Calculated properties

1. ordered Ta0.5Nb0.5Co3 (space group P-6m2), neutral O interstitial (O_i), calculated in a cell of 24 atoms: r2SCAN+rVV10 electronic density of states near the Fermi level (within about 0.4 eV) 0.857 states/eV per atom
2. Al3P2As (space group P3m1), Ge substituting for Al (next to 4 P), 1 in 12: GGA-PBEsol substitution energy 1.70 eV
3. indium fluoride (space group R-3c), Sn-on-In substitution (SnIn), 12.5% Sn substitution: LDA (remark: doubtful: it relaxed to a cell whose proportions differ from the given one's by over 8%) total spin magnetic moment of the cell 0.000 μB, max. atomic spin moment m_s 0.000 μB
4. HfSSe (space group P21/m), sheet, 1 ML: PW91 (remark: doubtful: it includes the strain energy of another functional's geometry) cleavage energy E_cl -0.01 J m⁻²
5. ZnMg5O6 (space group C2/m), (100) surface plane, 12.7 Å thick film: GGA-PBEsol electron affinity (EA) 1.88 eV
6. niobium-tin, (111) film, around 7 angstroms thick, outermost tin swapped out for gallium: GGA-PBEsol average distance from each atom to its closest neighbor 2.835 Å, geometric thickness (center to center of the outermost atoms) 5.061 Å, shortest interatomic distance between a substituted site and the remainder of the film 2.962 Å
7. Ga2AlIn3P6 (space group P31m), neutral native In interstitial (In_i), calculated in a cell of 36 atoms: r²SCAN maximum atomic displacement in the host lattice 0.234 Å
8. CsSrI3 (space group P1): GGA-PBEsol calculated VBM–CBM gap 3.54 eV
9. Pb6S5Se (space group C2/m), (100) surface plane, 19.2 Å thick film: LAK ionization energy 4.56 eV
10. thortveitite (scandium disilicate) (space group C2/m), Ga-on-Si substitution (GaSi), 1/6 substitution: GGA-PBE substitution energy 5.55 eV
11. InSbTe3 (space group R3m), neutral Sb interstitial, 35-atom cell: r2SCAN+D3(BJ) electronic density of states near the Fermi level (within about 0.4 eV) 0.299 states/eV per atom
12. Ta3TiC4 (space group Pm-3m), Mn substituting for Ti, 1 in 4: GGA-PBE electronic density of states near the Fermi level (within about 0.4 eV) 0.368 states/eV per atom, spin polarization near the Fermi level 3.65 %, total spin magnetic moment of the cell 2.642 μB, max. atomic spin moment m_s 2.629 μB